DFT results

| crystal | method | result |
|---|---|---|
| NiSi<sub>2</sub>/Si (type A, 1/3 B in plane 2, doping 2.5 × 10²⁰ cm⁻³) | PBE | electron barrier height 0.671 eV; work of separation (WoS) 2.20 J m-2; Fermi level depth in the slab's bands 0.097 eV; log10 of the p-type specific contact resistivity -9.19 Ω cm² |
| Ca on H on 2-plane ZnS on GaP(110) | r²SCAN | electron barrier height 0.291 eV |
| Ti on 3-plane AlP on GaP(110) | LDA | electron barrier height 1.88 eV; log₁₀ of the areal density of midgap states 13.18 per eV and cm²; work of separation (WoS) 2.49 J m-2 |
| contact with 1 atomic layers of MgSe sandwiched between Pt and InP(110) | PBE | electron barrier height 1.13 eV; log₁₀ of the areal density of midgap states 14.04 per eV and cm²; work of separation (WoS) 1.29 J m-2 |
| Ir electrode separated from the Si(110) substrate by 3 MgS planes | PBE | electron barrier height 1.07 eV; log₁₀ of the areal density of midgap states 12.34 per eV and cm²; work of separation (WoS) 1.27 J m-2 |
| La electrode separated from the Si(110) substrate by 2 AlP planes | r²SCAN | electron barrier height 0.590 eV |
| Zr<sub>3</sub>Si<sub>5</sub>/Si (doping 1 × 10²⁰ cm⁻³) | PBE | electron barrier height -0.0981 eV; work of separation (WoS) 2.32 J m-2; Fermi level depth in the slab's bands 0.098 eV; log10 of the p-type specific contact resistivity -7.02 Ω cm² |
| contact with 1 atomic layers of AlP sandwiched between Al and GaP(110) | PBE | electron barrier height 1.77 eV; work of separation (WoS) 1.81 J m-2; slope parameter S 0.11 |
| Ti/GaP(110) interface with an interlayer of 1 atomic layers of Si | PBE | electron barrier height 1.31 eV; log₁₀ of the areal density of midgap states 14.09 per eV and cm²; work of separation (WoS) 2.74 J m-2 |
| Y3Si5 on Si, Sc first, 1/3 Ga in plane 1, doped to 2 × 10²⁰ cm⁻³ | PBE | electron barrier height 0.253 eV; work of separation (WoS) 2.64 J m-2; Fermi level depth in the slab's bands 0.00 eV; log10 of the p-type specific contact resistivity -8.57 Ω cm² |
| Ti/P/GaP(110) | PBE | electron barrier height 1.58 eV; log₁₀ of the areal density of midgap states 14.52 per eV and cm² |
| Ag/H/InP(110) | r²SCAN | electron barrier height 0.0418 eV |
| Al–Ge(110) junction with interfacial antimony | PBE | electron barrier height 0.518 eV; log₁₀ of the areal density of midgap states 14.40 per eV and cm²; work of separation (WoS) 0.653 J m-2 |
| B-type CoSi<sub>2</sub>/Si (3/3 Ge in plane 1, doping 3 × 10²⁰ cm⁻³) | r²SCAN | electron barrier height 0.249 eV; Fermi level depth in the slab's bands 0.00 eV; log10 of the p-type specific contact resistivity -8.51 Ω cm² |
| contact with 3 atomic layers of ZnS sandwiched between Pt and GaP(110) | LDA | electron barrier height 1.71 eV; log₁₀ of the areal density of midgap states 12.86 per eV and cm²; work of separation (WoS) 1.42 J m-2; slope parameter S 0.32 |
| Pt/BaZrO<sub>3</sub> (BO<sub>2</sub> termination, ε = +0%) | LDA | electron barrier height 1.25 eV; work of separation (WoS) 2.39 J m-2 |
| Ti/GaAs(110) interface with an interlayer of 3 atomic layers of Si | r²SCAN | electron barrier height 0.724 eV |
| Pd/P/3-layer Si/GaP(110) | r²SCAN | electron barrier height 1.93 eV |
| Ca on H-terminated 3-atomic-layer MgS on Si(110) | LDA | electron barrier height 0.612 eV; log₁₀ of the areal density of midgap states 12.86 per eV and cm²; work of separation (WoS) 1.51 J m-2 |
| contact with 3 atomic layers of MgS sandwiched between La and GaAs(110) | LDA | electron barrier height 0.625 eV; work of separation (WoS) 1.44 J m-2 |
| Sc<sub>3</sub>Si<sub>5</sub>/Si interface with 1/3 ML Ga in plane 1 and a doping concentration of 2.5 × 10²⁰ cm⁻³ | LDA | electron barrier height 0.221 eV; work of separation (WoS) 2.96 J m-2; Fermi level depth in the slab's bands 0.00 eV; log10 of the p-type specific contact resistivity -8.81 Ω cm² |
| Pt/H/InP(110) | r²SCAN | electron barrier height 0.280 eV |